Calculations on trigonal SbTaS4 (P3m1) with LDA yield a density of states within about 0.2 eV of the Fermi energy of 0.547 states/eV per atom.
Calculations on cubic Rh3Hf (Pm-3m) with LAK yield an enthalpy of formation of -0.76 eV atom⁻¹.
With PET-OMat-S (machine-learned potential), we obtain for Co2AgCu (P2/m) an enthalpy of formation of 0.33 eV atom⁻¹.
With LDA, we obtain for In3V3N8 (Pm) (+3.6% biaxial strain in the (001) plane) (remark: doubtful) a hole effective mass (harmonic mean over directions) of 1.475 mₑ.
With PBE, we obtain for cubic CuZnNi2 (Fm-3m) (remark: doubtful) a density of states within about 0.2 eV of the Fermi energy of 0.279 states/eV per atom.
With PBEsol, we obtain for C15 Al2Y (remark: without LO-TO splitting) an ω_max(Γ) of 398 cm^-1.
Calculations on tetragonal W3Ta3N4 (P4mm) (ε = +1% along [110], all other strain components zero) with r²SCAN yield a density of states within about 0.2 eV of the Fermi energy of 0.280 states/eV per atom, a total energy per atom referenced to zero strain of 2.410 meV per atom and an applied uniaxial stress (σ > 0 for tension) of 6.842 GPa.
Experiment gives SiS2 (orthorhombic, Ibam) a density of 2.02 g/cm³. With PBEsol, we obtain for trigonal SiS2 (P3_221) a volumetric mass density of 2.423 g/cc, an average nearest-neighbour interatomic distance of 2.148 Å, a lattice parameter a of 5.686 Å, a cell length c of 6.770 Å and a mean S-site bond distance (CN = 2) of 2.151 Å.